DFT results

At the r2SCAN meta-GGA level, NSc₂ZnZr in P4/mmm, no. 123 (remark: metallic, and in good metals electrons carry most of the heat) shows a bulk-to-shear modulus ratio of 1.31, a longitudinal sound velocity v_L of 7.06 km s⁻¹, a shear-wave speed c_s of 4.34 km s⁻¹, a Debye sound velocity v_D of 4.79 km s⁻¹, a Debye temperature T_D of 555 K and a κ_L,min of 1.3 W/(m K).

At the r2SCAN meta-GGA level, SnAs2O7 in P21/c shows a bulk-to-shear modulus ratio of 1.04, a longitudinal sound velocity v_L of 4.32 km s⁻¹, a shear-wave speed c_s of 2.80 km s⁻¹, a Debye sound velocity v_D of 3.08 km s⁻¹, a Debye temperature T_D of 380 K and a κ_L,min of 0.95 W/(m K).

At the r2SCAN meta-GGA level, MoCo3Al2 in P4/mmm (remark: metallic, and in good metals electrons carry most of the heat) shows a bulk-to-shear modulus ratio of 1.38, a longitudinal sound velocity v_L of 6.70 km s⁻¹, a shear-wave speed c_s of 4.07 km s⁻¹, a Debye sound velocity v_D of 4.49 km s⁻¹, a Debye temperature T_D of 583 K and a κ_L,min of 1.6 W/(m K).

According to r2SCAN meta-GGA, BaSrSi in Pnma has a bulk-to-shear modulus ratio of 1.73, a longitudinal sound velocity v_L of 3.65 km s⁻¹, a shear-wave speed c_s of 2.08 km s⁻¹, a Debye sound velocity v_D of 2.31 km s⁻¹, a Debye temperature T_D of 208 K and a κ_L,min of 0.40 W/(m K).

According to r2SCAN meta-GGA, Y2Sc2CBi2 in I4/mmm (remark: metallic, and in good metals electrons carry most of the heat) has a bulk-to-shear modulus ratio of 1.77, a longitudinal sound velocity v_L of 4.32 km s⁻¹, a shear-wave speed c_s of 2.45 km s⁻¹, a Debye sound velocity v_D of 2.73 km s⁻¹, a Debye temperature T_D of 283 K and a κ_L,min of 0.62 W/(m K).

At the r2SCAN+U level, Sr2V3O9 in P21/c shows a bulk-to-shear modulus ratio of 2.26, a longitudinal sound velocity v_L of 5.82 km s⁻¹, a shear-wave speed c_s of 3.07 km s⁻¹, a Debye sound velocity v_D of 3.43 km s⁻¹, a Debye temperature T_D of 432 K and a κ_L,min of 1.2 W/(m K).

At the r2SCAN meta-GGA level, Co₈FeHf₃ in R3m, no. 160 (remark: metallic, and in good metals electrons carry most of the heat) shows a bulk-to-shear modulus ratio of 2.37, a longitudinal sound velocity v_L of 5.08 km s⁻¹, a shear-wave speed c_s of 2.64 km s⁻¹, a Debye sound velocity v_D of 2.95 km s⁻¹, a Debye temperature T_D of 373 K and a κ_L,min of 1.0 W/(m K).

At the r2SCAN meta-GGA level, CuLa₂Mg in P4/mmm, no. 123 (remark: metallic, and in good metals electrons carry most of the heat) shows a bulk-to-shear modulus ratio of 2.54, a longitudinal sound velocity v_L of 3.40 km s⁻¹, a shear-wave speed c_s of 1.73 km s⁻¹, a Debye sound velocity v_D of 1.94 km s⁻¹, a Debye temperature T_D of 191 K and a κ_L,min of 0.42 W/(m K).